monoclinic HfO2 [P21/c], vacancy of Hf, net spin 1 μB at charge +1 and 0 μB at charge 0
functional: r2SCAN
remark: the same atoms are lower as another defect; such energies were too low in their lab check
vertical emission energy for radiative electron capture at charge state +1: 3.28 eV

β-Si3N4 [P63/m], Si on N's site, on the N site with 3 Si neighbours at a mean 1.73 Å, net spin 0 μB at charge +1 and 1 μB at charge 0
functional: r2SCAN
remark: one charge is never the lowest (negative U); such energies were too low in their lab check
vertical emission energy for radiative electron capture at charge state +1: 0.69 eV
vertical optical ionization energy, electron to the conduction band, initial charge state 0: 3.30 eV
Eem^vert (h⁺ capture, initial q = 0): 1.69 eV
vertical optical ionization energy, hole to the valence band, initial charge state +1: 4.30 eV

diamond cubic Si [Fd-3m, No. 227], Sb_Si–N_i center, spin state with total moment 0 μB for defect charge +2 and 1 μB for defect charge +1
functional: HISS
remark: such values missed their lab check
vertical emission energy for radiative electron capture at charge state +2: 0.99 eV
vertical optical ionization energy, electron to the conduction band, initial charge state +1: 1.29 eV
Eem^vert (h⁺ capture, initial q = +1): 0.13 eV
vertical optical ionization energy, hole to the valence band, initial charge state +2: 0.44 eV